C1 Cr1 Ga1 Mo1 [P-6m2, #187]
functional: r2SCAN
states at the Fermi level: 0.37 per eV per atom

Ag2 Mg3 P4 Zn2 [P-3m1, #164]
functional: r2SCAN
sunlight absorbed by an opaque piece: 62 %
daylight through a 10 nm film: 33 %
width of hyperbolic range: 0.10 eV
mean interband ε2 from 800 to 2500 nm: 2.1

Br9 K3 Mn2 Sn1 [P-3m1, #164]
functional: HSE06
calculated band gap: 3.0 eV

Br5 La1 Sr1 [P2_1/m, #11]
functional: r²SCAN+rVV10
nearest neighbours (La–Br): 2.93 Å
nearest neighbours (Sr–Br): 3.02 Å

C20H15BrN2OS [P-1, #2]
functional: r²SCAN+rVV10
energy of formation: 0.0 eV per atom

Mo2 Ru1 S4 [P-1, #2]
functional: r2SCAN
bulk modulus: 54 GPa

Ir1 La3 N1 Se1 [P2_1/m, #11]
functional: r²SCAN+rVV10
states at the Fermi level: 0.47 per eV per atom

Mo2 Nb1 Ti8 [C2/m, #12]
functional: r2SCAN
states at the Fermi level: 1.35 per eV per atom